First-principles data

HSE06 gives a Ta_Hf center in polar orthorhombic HfO₂ [No. 29] (remark: a further charge may be stable; this method missed its lab check) a most positive thermodynamically stable charge state of 1 e and a lower end of the stable charge-state range of -5 e. HSE06 gives a N_O center in cubic SrTiO₃ [No. 221] (remark: a further charge may be stable; not checked against measurements) a most positive thermodynamically stable charge state of 3 e and a lower end of the stable charge-state range of -1 e.